First-principles data

Crystal, Space group, Method, Vzz at the Be nucleus [×10²¹ V/m²], Electric field gradient asymmetry η at the beryllium nucleus, Be NQCC (absolute value) [MHz], Highest NQR transition frequency for Be [MHz]
RbTlBeBr₄, P2₁/m, r2SCAN+rVV10, 0.045, 0.59, 0.057, 0.030